cesium hafnium sulfide Cs$_6$HfS$_4$ (P6$_3$mc, No. 186)
functional: r²SCAN+rVV10
width of the spectral range with hyperbolic behavior: 0.00 eV
chroma C*: 11
L* value: 29
colour coordinate a*: 8
b* value: -8
minimum principal-axis plasma energy ħω_p,min: 0.95 eV